molybdenum disilicide in I4/mmm, #139, cleavage fracture along a (001) sheet of H_i defects, C11b structure, 2.44 H per nm² or 1 per 4 primitive cells of the plane, neutral cell, cut between atomic planes 1.33 Å apart, with Si outermost on both sides
functional: r2SCAN+rVV10 on r2SCAN geometries
remark: not checked against measurements
change in the rigid work of separation per H atom (from the pure crystal's): -0.47 eV
peak traction (in rigid separation, estimated at r2SCAN's peak opening): 36.2 GPa
relative change in the peak traction (from the pure crystal's, estimated at r2SCAN's peak opening): -0.3 %